Computed values

When CuAu-ordered Ga2SbAs in P-4m2 is calculated with HSE, the calculated E<sub>g</sub> is 0.68 eV. Measurements on GaAs0.5Sb0.5 (alloy, F-43m) find a band gap of 0.81 eV.